First-principles data

When the reaction MoNF2* + H* → MoNF* + HF* on Mo/N-terminated β-Mo2N(001) is calculated with rev-vdW-DF2, the length of the breaking Mo-F bond in the transition state is 3.13 Å, the F–H distance in the transition state, forming bond is 1.13 Å, the magnitude of the TS imaginary frequency with the slab atoms held fixed is 409 cm-1, the Bader charge on the adsorbate in the transition state (net) is -1.04 e and the ΔZPE‡ (forward) is -0.06 eV.